According to rVV10, Bi₃SbS₄Te₂ (space group Cm, no. 8) has an incompressibility of 38 GPa.
At the r²SCAN50 level, ScAsSe3 (space group P21/m) shows a theoretical band gap of 2.93 eV.
At the HSE level, CdHg2ZnS4 (space group Cm) (-0.5% uniaxial strain along [100]) shows a theoretical minimum direct band gap of 1.337 eV, a ΔE vs. the undeformed cell of 0.146 meV atom⁻¹ and a uniaxial stress (tension positive) of -0.382 GPa.
According to HSE06+D3(BJ), nickel(II) telluride (space group R3̄m, no. 166) (under uniaxial strain of -2% in the [11̄00] direction) (remark: without LO-TO splitting) has a highest-frequency Γ mode without LO–TO splitting of 258 cm-1.
At the optB88-vdW level, Ir₂CoAl₃ (space group P4/mmm, no. 123) shows an average volume per atom of 13.2 Å³/atom.
At the MACE-MPA-0 (machine-learned potential) level, Ti₆InGe (space group P6̄m2, no. 187) shows an E_f of -0.26 eV/atom.
At the HSE level, Cs2PtH4 (space group I4/mmm) shows a theoretical band gap of 3.50 eV.
At the SevenNet-0 (machine-learned potential) level, TaCo2Al (space group Fm-3m) (-2.25% biaxial strain in the (001) plane, other dimensions held) shows a ΔE vs. the undeformed cell of 15.70 meV atom⁻¹ and an average in-plane stress (tensile positive) of -9.049 GPa.
At the r²SCAN level, ZrNbSi₂As₂ (space group P4mm, no. 99) shows a N(E) within ~0.2 eV of EF of 0.260 states/eV per atom, a Drude plasma energy ħω_p averaged over directions of 3.654 eV, an ab-plane unscreened plasma frequency of 4.199 eV, a c-axis unscreened plasma energy of 2.189 eV, a bulk resistivity × MFP, directional mean of 22.09 10⁻¹⁶ Ω m² and a ρ0λ within the basal plane of 17.15 10⁻¹⁶ Ω m².
At the DFT-LDA level, Pd4S (space group P-421c) (-1% uniaxial strain along [110]) shows a N(E) within ~0.2 eV of EF of 0.529 states/eV per atom.
At the r²SCAN level, V₂BC (space group Amm2, no. 38) (using the Ti₂BC cell parameters) shows an average nearest-neighbour interatomic distance of 2.014 Å and an avg. NN distance at the V site (7 neighbors) of 2.332 Å.
According to GGA-PBEsol, ordered W₀.₅Mo₂.₅Al (space group P4̄m2, no. 115) (remark: without LO-TO splitting) has a highest-frequency Γ mode without LO–TO splitting of 355 cm-1.
According to vdW-DF-cx, TiNbMo₃ (space group R3m, no. 160) has a N(E) within ~0.2 eV of EF of 0.688 states/eV per atom.
At the GGA-PBEsol level, BeZn₃Se₂Te₂ (space group Pmm2, no. 25) shows a lowest Γ-point phonon frequency excluding acoustic modes (imaginary reported as negative) of 48.11 cm-1, a ⟨ε∞⟩ of 7.950 and a long-wavelength index of refraction (isotropic average) of 2.820.
According to MACE-MPA-0 (machine-learned potential), MoMn4 (space group I4/m) has an incompressibility of 113 GPa.
According to GGA-PBEsol, Ca₂AuSn (space group P4/mmm, no. 123) has an incompressibility of 50 GPa.